Calculated properties

1. PtPdGeSi (Pmn2₁, No. 31), (100) surface plane, 7.2 Å thick: PBEsol mean distance to the nearest neighbour 2.399 Å, distance between the film's outermost nuclei 5.511 Å, shortest distance between two atoms 2.329 Å
2. LaBO₃ (lanthanum borate) (Pnma, No. 62), (010) surface plane, 5.1 Å thick: PBEsol ionization potential 6.26 eV
3. As2Sb2Se3Te3 (Cm), sheet, 2 layers: LDA cleavage energy 0.41 J/m²
4. PbSi₃C₃Sn, P incorporated on the C sublattice (PC) (site 1 of 3) in a sheet, x_P = 16.7%: PBE (remark: doubtful) density of states within about 0.4 eV of the Fermi level 0.111 states/eV per atom
5. ZrTi₂N₃ (Immm, No. 71), (010) surface plane, 6.6 Å thick: r²SCAN work function 2.59 eV
6. Hf2SiSn (P21/m), (010) surface, 3.9 Å film: PBEsol density of states within about 0.2 eV of the Fermi level 0.884 states/eV per atom
7. ZnGeCl₆ (C2, No. 5), 2D form, 2 layers thick: r2SCAN+D3(BJ) electron affinity 4.97 eV
8. inverse Heusler Mn₂CoSi, (110) surface plane, 4.0 Å thick: LDA (remark: doubtful: it includes the strain energy of another functional's geometry) surface energy 2.86 J/m²